At the r²SCAN, against HSE06's band edges level, the Co_Fe defect in arsenopyrite-type FeAsSe shows a depth of the impurity donor level below the bottom of the conduction band of 0.41 eV, a deepest defect level measured from the nearest band edge of 0.68 eV and an acceptor transition level relative to the valence band maximum of 1.32 eV.